Simulation summary

CH3 on Si-precovered (15.6 nm⁻²), Si-terminated NiSi2(111) (supercell area of 1.15 nm²) was studied in rev-vdW-DF2 (remark: the surface itself rearranges; the layer rearranges into a lower form than its reference), where its d_min(C–Si), adsorbate C to surface Si equals 1.89 Å and its d(C–H) in the adsorbate equals 1.10 Å. adsorbed CH3N(CH2)CH2CH2N on Co/Si-terminated CoSi2(110) was studied in rev-vdW-DF2, where its d_min(C–Si), adsorbate C to surface Si equals 1.96 Å, its d_min(N–Co), adsorbate N to surface Co equals 2.12 Å, its d_min(N–Si), adsorbate N to surface Si equals 1.75 Å, its longest C-N bond length in the adsorbate equals 1.50 Å and its d(C–C) in the adsorbate equals 1.53 Å. HCHO on Si-precovered (15.6 nm⁻²), Si-terminated NbSi2(10-12) (supercell area of 1.53 nm²) was studied in rev-vdW-DF2 (remark: the surface itself rearranges; the layer rearranges into a lower form than its reference; an adsorbed state may be short-lived; the layer has a lower arrangement that the search missed; the layer is metastable), where its d_min(C–Si), adsorbate C to surface Si equals 2.00 Å, its d_min(O–Si), adsorbate O to surface Si equals 1.67 Å, its longest C-H bond length in the adsorbate equals 1.11 Å and its d(C–O) in the adsorbate equals 1.43 Å.